First-principles data

formula, symmetry, case, method, remark, result
c-silicon, -, "Pt on a lattice site (PtSi), charge state 0", r²SCAN, such values missed their lab check; the ground state's spin is unsure; one k-point can split like atoms by about 0.3 eV; the frozen core may make Si's shifts 10 to 20% too large, "initial-state Si 2p core-level binding-energy shift relative to the perfect crystal, averaged over 2 atoms 4.0 Å from the defect center -0.14 eV; initial-state ΔBE(Si 2p) vs. defect-free crystal (single atom at r = 4.1 Å from defect center) -0.17 eV"
4H-silicon carbide, #186, "C-H pair (C_Si–H_i), 4H structure, charge state +1, at the silicon site coordinated by 4 carbon atoms at 1.88 to 1.89 Å", r²SCAN, such values missed their lab check; the frozen core may make Si's shifts 10 to 20% too large, "initial-state Si 2p core-level binding-energy shift relative to the perfect crystal, averaged over 3 atoms 2.9 Å from the defect center 0.14 eV; initial-state Si 2p core-level binding-energy shift relative to the perfect crystal, averaged over 5 atoms 3.0 Å from the defect center 0.57 eV; initial-state Si 2p core-level binding-energy shift relative to the perfect crystal, averaged over 3 atoms 3.3 Å from the defect center 0.56 eV"
β-silicon nitride, #176, "Si vacancy (VSi), charge state -4", r²SCAN, such values missed their lab check; the frozen core may make Si's shifts 10 to 20% too large, "initial-state ΔBE(Si 2p) vs. defect-free crystal (single atom at r = 0.5 Å from defect center) -2.86 eV; initial-state ΔBE(Si 2p) vs. defect-free crystal (single atom at r = 2.7 Å from defect center) -2.84 eV; initial-state Si 2p core-level binding-energy shift relative to the perfect crystal, averaged over 2 atoms 3.0 Å from the defect center -1.71 eV; initial-state Si 2p core-level binding-energy shift relative to the perfect crystal, averaged over 2 atoms 3.1 Å from the defect center -1.69 eV; initial-state Si 2p core-level binding-energy shift relative to the perfect crystal, averaged over 2 atoms 3.3 Å from the defect center -2.71 eV; initial-state ΔBE(Si 2p) vs. defect-free crystal (single atom at r = 3.4 Å from defect center) -1.63 eV"
quartz (silica), #154, "P-Sn pair (PSi–SnSi), charge state +1", r²SCAN, such values missed their lab check, initial-state ΔBE(Si 2p) vs. defect-free crystal (single atom at r = 4.6 Å from defect center) 0.56 eV; initial-state ΔBE(O 1s) vs. defect-free crystal (single atom at r = 5.0 Å from defect center) 0.74 eV